We ran r2SCAN+U on CuMn₂AlO₆ in Ibca, orthorhombic and found that its largest atomic moment is 3.28 μB, its magnetisation is 0.72 T and its lead of parallel spins over the best other order is -27 meV per magnetic atom.

We ran r2SCAN+U on Fe₃(BO₃)₂ in Pnnm, orthorhombic (face: (0 0 1)) and found that its overpotential of oxygen evolution is 1.11 V, its free energy of the step from OH to O is 2.34 eV and its free energy of adsorbed OH is 0.40 eV.

When PbMg₂O₄ in Fd-3m, cubic is calculated with DFT-HSE06, the calculated least direct gap is 2.12 eV.

We ran DFT-r2SCAN on the BaVO₃Br(011) surface in Pnma, orthorhombic and found that its surface energy is 0.37 J/m².

When PuB₂O₆ in C2/c, monoclinic is calculated with r2SCAN+rVV10, the formation energy is -2.66 eV per atom.

We ran DFT-r2SCAN on Si in P-31m, trigonal and found that its mean surface energy of the equilibrium shape is 0.88 J/m², its share of the equilibrium shape on its main form of face is 57 %, its flatness of the equilibrium shape is 2.71, its elongation of the equilibrium shape is 1, its sphericity of the equilibrium shape is 0.78 and its formation energy of a 5 nm particle is 0.273 eV per atom. Measurements on Si (Fd-3m) find a surface energy of 1.23 J/m² ({111} implied).

We ran RPBE on the Cd₆InO₈(100) surface in Fm-3m, cubic (slab: large) and found that its adsorption energy of H by RPBE is -2.15 eV.

When Sr₅NiPt₂Zn₂ in Cmcm, orthorhombic is calculated with DFT-r2SCAN, the magnetic moment is 0.00 μB per atom.

We ran a learned potential, on slabs that it relaxed and DFT didn't on SrNiO₃ in P-3c1, trigonal and found that its mean surface energy of the equilibrium shape, from slabs that a learned potential relaxed and DFT didn't is 1.09 J/m², its share of the equilibrium shape on its main form of face, from slabs that a learned potential relaxed and DFT didn't is 67 %, its flatness of the equilibrium shape, from slabs that a learned potential relaxed and DFT didn't is 1, its elongation of the equilibrium shape, from slabs that a learned potential relaxed and DFT didn't is 2.28 and its sphericity of the equilibrium shape, from slabs that a learned potential relaxed and DFT didn't is 0.86.

We ran DFT-r2SCAN on Pd₄Zn₃Si in Im-3m, cubic and found that its calculated band gap is 0.00 eV.

We ran a learned potential, on slabs that it relaxed and DFT didn't on B₂O₃ in R-3c, rhombohedral and found that its mean surface energy of the equilibrium shape, from slabs that a learned potential relaxed and DFT didn't is 0.25 J/m², its share of the equilibrium shape on its main form of face, from slabs that a learned potential relaxed and DFT didn't is 64 %, its flatness of the equilibrium shape, from slabs that a learned potential relaxed and DFT didn't is 3.58, its elongation of the equilibrium shape, from slabs that a learned potential relaxed and DFT didn't is 1 and its sphericity of the equilibrium shape, from slabs that a learned potential relaxed and DFT didn't is 0.69.

We ran DFT-r2SCAN on the La₅CSb₃(10-10) surface in P6₃/mcm, hexagonal and found that its work function is 3.77 eV.

We ran DFT-r2SCAN on Hf3NbC4 in Pm-3m and found that its density is 11.56 g/cm³, its energy above competing phases is 9 meV/atom, its cohesive energy is 7.98 eV/atom and its states at Fermi level is 0.19 per eV per atom.

We ran r2SCAN+rVV10 on the Rb₅Gd₂Sc₃O₁₀(151) surface in C2/m, monoclinic and found that its surface energy is 0.64 J/m².

We ran the study of a defect in HSE06 (on r2SCAN's structures) on Mg on Li's site in Na2Li8O5 in I4/mmm and found that its dopant donor level below the conduction-band bottom, by HSE06 is 0.32 eV, its defect's acceptor level by HSE06, above the valence-band top is 5.86 eV and its defect's deepest level by HSE06, from the nearer band edge is 0.32 eV.

When BaSrC₃ in P-1, triclinic is calculated with DFT-HSE06, the calculated band gap is 1.12 eV.

When TlLa₁₁Nb₄O₂₈ in P1, triclinic is calculated with DFT-HSE06, the magnetic moment is 0.00 μB per atom.

We ran DFT-r2SCAN on EuGe₂₆Si₂₆Se in R3m, rhombohedral (remark: the magnetic order is undecided) and found that its magnetic moment is 0.00 μB per atom.

We ran DFT-r2SCAN on Sc₃Cu₂Ga in F-43m, cubic and found that its density is 5.21 g/cm³, its cohesive energy is 4.11 eV/atom and its states at Fermi level is 0.641 per eV per atom.

When the ZnBe₄Se₅(001) surface in P2₁, monoclinic is calculated with r2SCAN+rVV10, the surface energy is 0.64 J/m².

When the Zr₃AlGe₂Si₃(210) surface in Fdd2, orthorhombic is calculated with DFT-r2SCAN, the surface energy is 1.41 J/m².

When Hf₄AsN₄Te in P-6m2, hexagonal is calculated with DFT-r2SCAN, the density is 10.25 g/cm³, the cohesive energy is 6.57 eV/atom and the states at Fermi level is 0.141 per eV per atom.

When the BaPt₅(10-10) surface in P6/mmm, hexagonal is calculated with DFT-r2SCAN, the surface energy is 1.46 J/m².

When Tl₄PbU₃O₁₂ in Im-3m, cubic is calculated with DFT-r2SCAN, the density is 9.47 g/cm³, the energy above competing phases is 6 meV/atom and the cohesive energy is 5.47 eV/atom.

We ran r2SCAN+rVV10 on the BaBi₂Te₄(100) surface in Pnma, orthorhombic and found that its surface energy is 0.38 J/m².

We ran r2SCAN+U on GdAg7Mn7InF48 in P1 (remark: the magnetic order is undecided) and found that its magnetic moment is 0.33 μB per atom.

When V₅Re₄S in Cmcm, orthorhombic is calculated with DFT-r2SCAN, the density is 12.56 g/cm³, the energy above competing phases is 120 meV/atom, the cohesive energy is 6.14 eV/atom and the states at Fermi level is 0.51 per eV per atom.

When the ZnBe₂SeS₂(100) surface in Cmc2₁, orthorhombic is calculated with r2SCAN+rVV10, the surface energy is 0.63 J/m².

When RbSc₃Ta₂Te₂O₁₆ in P2/c, monoclinic is calculated with DFT-r2SCAN, the shear modulus is 51 GPa and the Young's modulus is 134 GPa.

We ran DFT-r2SCAN on the Rh₂PtGe₃(001) surface in Pnma, orthorhombic and found that its surface energy is 1.68 J/m².

We ran DFT-r2SCAN on TiPt₅Si in Cm, monoclinic and found that its shear modulus is 55 GPa and its Young's modulus is 151 GPa.

We ran DFT-r2SCAN on Re₂Fe in I4/mmm, tetragonal and found that its density is 17.16 g/cm³, its energy above competing phases is 58 meV/atom, its cohesive energy is 6.42 eV/atom and its states at Fermi level is 0.70 per eV per atom.